DFT results

At the r2SCAN+rVV10 level, BaHg₂Br₆ (space group C2/c, monoclinic) shows an average Bader volume of Ba of 27.7 Å³, an average Bader volume of Hg of 25.1 Å³ and an average Bader volume of Br of 36.9 Å³.